Calculated properties

1. rhombohedral Ho₃PmLi₄Te₈ (#166): r2SCAN+rVV10 shifted to the HSE06 gap static index of refraction (electronic only) 2.78, high-frequency dielectric constant ε∞ 7.75, refractive index at a wavelength of 589 nm 3.19, birefringence in the long-wavelength limit 0.136, birefringence (λ = 589 nm) 0.275, direct optical absorption onset E_onset at 1 μm⁻¹ 2.74 eV